We ran DFT (r2SCAN) on the yttrium zirconium oxide Y2Zr8O19 [P-4m2] (remark: signs depend on the cell's orientation) and found that its SHG coefficient d31 is 1.09 pm/V.
We ran DFT (r2SCAN) on the iron zirconium sulfide FeZr2S4 [Cm] (300 K) and found that its median phonon mean free path for heat conduction is 110 nm, its median group velocity of heat-carrying phonons is 3.0 km/s and its median relaxation time τ of the heat carriers is 30 ps.